Computed values

We ran ωB97X-D3(BJ) on the gas-phase formation of Mo(CH3O)Br3 and HBr from MoBr4 and CH3OH by protonolysis and found that its Mo-O distance (new bond in the first product) is 1.82 Å, its Mo-O Mayer bond order (new bond in the first product) is 1.07, its Hirshfeld charge on the Mo in the first product is 0.59 e, its H-Br distance (new bond in the second product) is 1.42 Å and its H-Br Mayer bond order (new bond in the second product) is 0.99.
When the gas-phase protolysis MoHCp(CO)3 + CH3OH → Mo(CH3O)Cp(CO)3 + H2 is calculated with ωB97X-D3(BJ), the Mo-O distance (new bond in the first product) is 2.05 Å, the Mo-O Mayer bond order (new bond in the first product) is 0.81, the Hirshfeld charge on the Mo in the first product is 0.41 e, the H-H distance (new bond in the second product) is 0.76 Å and the H-H Mayer bond order (new bond in the second product) is 1.00.
When INT2 for Mo–O bond cleavage in MoO2(OH)-OMoO2OH (MoO3 cluster model) by aqueous H2PO4⁻ (3 further explicit waters, etchant at 1 mol/L, a path on which the metal first binds the new group; at this point: with the bond whole and a new group other than water on the metal) is calculated with B3LYP-D4/C-PCM, the Mo-O distance (bond to the leaving group) is 2.303 Å.
When the transition state of the gas-phase ligand exchange MoO2(acac)2 + BCl3 → MoO2(acac)Cl + BCl2OC(CH3)(CHC(CH3)(O)) (singlet path; acac: acetylacetonate) is calculated with ωB97X-D3(BJ), the Mo-O distance (breaking bond) is 2.15 Å, the Mo-O Mayer bond order (breaking bond) is 0.31, the B-Cl distance (breaking bond) is 2.71 Å, the B-Cl Mayer bond order (breaking bond) is 0.22, the Mo-Cl distance (forming bond) is 2.46 Å and the Mo-Cl Mayer bond order (forming bond) is 0.77.
We ran B3LYP-D4/C-PCM on the MoO3 cluster model MoO2(OH)-OMoO2OH in the intermediate state of its Mo–O bond-breaking reaction with F⁻ in water (2 further explicit waters, etchant at 1 mol/L, a path on which the metal first binds the new group; at this point: with the bond whole and a new group other than water on the metal) and found that its Mo-O distance (bond to the leaving group) is 1.901 Å, its Mo-F distance (new bond) is 1.934 Å and its angle between the new bond and the bond to the leaving group is 151 degrees.